{"compound": "amorphous SiO2 with a surface OH density of 4.1 nm⁻²", "system": "band of the symmetric C-H stretch of CH2 bonded to C and N (the higher in wavenumber of 2 such; one mode per cell) at the reacting site before the step (O)2Hf(NEtMe)2* + H2O → (O)2Hf(NEtMe)(OH)* + HNEtMe (earlier: Hf(NEtMe)4 binds at O-H and loses NEtMe as HNEtMe, then the grafted group loses NEtMe as HNEtMe to another O-H), cell area 1.5 nm²", "method": "rev-vdW-DF2", "remark": "not checked against measurements; one small patch, and a learned potential made the glass", "surface-normal component of the infrared intensity per cell [km/mol]": 4.2}
{"compound": "Ru(0001) covered by a quarter monolayer of hcp-hollow O in a (2×2) structure", "system": "band of the in-plane vibration of H bonded to three Ru (the lower in wavenumber of 2 such; 2 modes per cell) at the reacting site after the step H2 → H* + H* (H2 dissociates at a bond to H), cell area 1.0 nm²", "method": "rev-vdW-DF2", "remark": "not checked against measurements; the product may have lower forms", "surface-normal component of the infrared intensity per cell [km/mol]": 0.5}
{"compound": "uncovered (110) face of tungsten", "system": "band of the umbrella of CH3 bonded to C (one mode per cell) at the reacting site after the step EtSH → SEt* + H* (EtSH dissociates at a bond to H), cell area 1.1 nm²", "method": "rev-vdW-DF2", "remark": "not checked against measurements; the product may have lower forms", "surface-normal component of the infrared intensity per cell [km/mol]": 0.0}
{"compound": "α-Al2O3(0001) surface without adsorbates", "system": "band of the C-H stretch of CH3 bonded to Si (the lower in wavenumber of 2 such; one mode per cell) at the reacting site after the step SiMe3Cl → SiMe3* + Cl*, cell area 1.4 nm²", "method": "rev-vdW-DF2", "remark": "not checked against measurements; other bonds also changed, which the equation doesn't show; the product may have lower forms", "surface-normal component of the infrared intensity per cell [km/mol]": 21}
{"compound": "hydroxylated monoclinic HfO2(-111), with 2.3 terminal OH and 2.3 bridging OH per nm²", "system": "band of the bend of OH bonded to Hf (one mode per cell) at the reacting site before the step O-H* + TiCl4 → O-TiCl3* + HCl, 1.3 nm² cell", "method": "GGA-PBEsol", "remark": "not checked against measurements; rough, from few k-points", "IR band intensity per simulation cell (sum over both field directions parallel to the surface) [km/mol]": 75}
{"compound": "β-Si3N4(0001) with 6.0 OH and 6.0 NH per nm²", "system": "band of the antisymmetric N-C stretch of CH3 bonded to N (3 modes per cell) at the reacting site after the step O-H* + Hf(NMe2)4 → O-Hf(NMe2)3* + HNMe2, 1.5 nm² cell", "method": "r²SCAN+rVV10", "remark": "not checked against measurements; the product may have lower forms", "surface-normal component of the infrared intensity per cell [km/mol]": 21}
{"compound": "H/Si(110) (H-capped everywhere but the reacting site)", "system": "band of the Si-Si stretch of SiH3 bonded to Si (mixed with the Ge-Si stretch of SiH2 bonded to Ge and Si; one mode per cell) at the reacting site after the step Si2H6(g) → Si2H5* + H* (at two bonded surface atoms (bare Si and bare Ge)), cell area 1.3 nm²", "method": "rev-vdW-DF2", "remark": "not checked against measurements; the product may have lower forms", "surface-normal component of the infrared intensity per cell [km/mol]": 0.9}
{"compound": "Ge(111):H with one H on every atop site", "system": "band of the symmetric Hf-N stretch of N bonded to two C and Hf (mixed with the rock of CH3 bonded to N; symmetric N-C stretch of CH3 bonded to N; one mode per cell) at the reacting site after the step Ge-H* + Hf(NMe2)4 → Ge-Hf(NMe2)3* + HNMe2, cell area 1.2 nm²", "method": "GGA-PBEsol", "remark": "not checked against measurements; the product may have lower forms", "surface-normal component of the infrared intensity per cell [km/mol]": 1.5}
{"compound": "amorphous InGaZnO4 with 6.9 OH per nm²", "system": "band of the O-H stretch of OH bonded to two Zn (mixed with the O-H stretch of OH bonded to Ga and In; one mode per cell) at the reacting site after the step O-H* + O-SiH3* → (O)2SiH2* + H2 (earlier: SiH3(NiPr2) binds at O-H and loses NiPr2 as HNiPr2), 1.2 nm² cell", "method": "GGA-PBEsol", "remark": "not checked against measurements; one small patch, and a learned potential made the glass; the product may have lower forms; rough, from few k-points", "IR band intensity per simulation cell (sum over both field directions parallel to the surface) [km/mol]": 100}
{"compound": "uncovered (110) face of molybdenum", "system": "band of the bend of CH bonded to two C and O (mixed with the C-C stretch of CH3 bonded to C; the lower in wavenumber of 2 such; one mode per cell) at the reacting site after the step AlMe2(OiPr) → AlMe(OiPr)* + Me*, cell area 1.1 nm²", "method": "rev-vdW-DF2", "remark": "not checked against measurements; the product may have lower forms", "surface-normal component of the infrared intensity per cell [km/mol]": 0.5}
{"compound": "clean TiN(100)", "system": "band of the Ti-N stretch of N bonded to Hf and five Ti (mixed with the motion of the slab's own bonds; one mode per cell) at the reacting site after the step HfCl4 → HfCl3* + Cl*, cell area 1.2 nm²", "method": "rev-vdW-DF2", "remark": "not checked against measurements; the product may have lower forms", "surface-normal component of the infrared intensity per cell [km/mol]": 0.1}
{"compound": "hydrogen-terminated diamond (111) surface with one H on each surface C", "system": "band of the skeletal bend at N bonded to two C and Hf (mixed with the skeletal bend at Hf bonded to C and three N; symmetric Hf-N stretch of N bonded to two C and Hf; one mode per cell) at the reacting site after the step C-H* + Hf(NMe2)4 → C-Hf(NMe2)3* + HNMe2, cell area 0.9 nm²", "method": "GGA-PBEsol", "remark": "not checked against measurements; the product may have lower forms; rough, from few k-points", "IR band intensity per simulation cell (sum over both field directions parallel to the surface) [km/mol]": 0.0}
{"compound": "uncovered (111) face of aluminum", "system": "band of the skeletal bend at N bonded to Al and two C (mixed with the motion of the slab's own bonds; Al-N stretch of N bonded to Al and two C; one mode per cell) at the reacting site after the step Hf(NMe2)4 → Hf(NMe2)3* + NMe2*, cell area 1.1 nm²", "method": "rev-vdW-DF2", "remark": "not checked against measurements; the product may have lower forms", "surface-normal component of the infrared intensity per cell [km/mol]": 0.7}